Calculated properties

| Compound | Case | Theory | Remark | Result |
|---|---|---|---|---|
| F-modified Si(100) (10.2 F atoms/nm² added to the clean p(2×2) buckled-dimer surface) | recoil ejection of F from the surface, kick along the outward normal to the F atom, which has 1 F-Si bond to the surface and is outermost, 1.18 nm² cell at 0 K | RPBE on r2SCAN geometries | the same calculation in r2SCAN missed its lab check on differences between elements' cohesive energies | frozen-atom removal energy (to take neutral F far away with every atom frozen) 5.46 eV |
| NH2/NH-terminated β-Si3N4(0001) (6.0 and 6.0 nm⁻², respectively) | recoil ejection of NH from the surface, kick along the outward normal to the group NH as a whole, which has 2 N-Si bonds to the surface and whose N lies 2.35 Å below the highest atom, 1.50 nm² cell at 0 K | r2SCAN+rVV10 on r2SCAN geometries | not checked against measurements | frozen-atom removal energy (to take neutral NH far away with every atom frozen) 7.54 eV |
| hydrogen-terminated Si0.5Ge0.5 (100)-(2×1) with singly capped dimer atoms, modified by adding 3.3 × 10¹⁴ cm⁻² of HCl | recoil ejection of SiCl3 from the surface, kick along the outward normal to the group SiCl3 as a whole, which has 1 Si-Ge bond to the surface and whose Si lies 1.19 Å below the highest atom, 1.22 nm² cell at 0 K | RPBE on r2SCAN geometries | not checked against measurements | frozen-atom removal energy (to take neutral SiCl3 far away with every atom frozen) 2.13 eV |
| fluorinated monoclinic HfO2(-111), with 18.3 F per nm² | recoil ejection of F from the surface, kick along the outward normal to the F atom, which has 2 F-Hf bonds to the surface and lies 0.78 Å below the highest atom, 1.31 nm² cell at 0 K | r²SCAN | not checked against measurements | frozen-atom removal energy (to take neutral F far away with every atom frozen) 7.25 eV |
| α-cristobalite SiO2(101) with 4.9 OCH3 per nm² | recoil ejection of H from the surface, kick along the outward normal to the H atom, which has 1 H-C bond to the surface and is outermost, 1.63 nm² cell at 0 K | HSE06 on r2SCAN geometries | not checked against measurements | frozen-atom removal energy (to take neutral H far away with every atom frozen) 4.73 eV |
| initially bare Cu(111), then modified (added H: 13.7 per nm²) | recoil ejection of Cu from the surface, kick along the outward normal to the Cu atom, which has 9 Cu-Cu and 3 Cu-H bonds to the surface and lies 0.79 Å below the highest atom, 0.66 nm² cell at 0 K | r²SCAN | this method missed its lab check on differences between elements' cohesive energies | frozen-atom removal energy (to take neutral Cu far away with every atom frozen) 5.24 eV |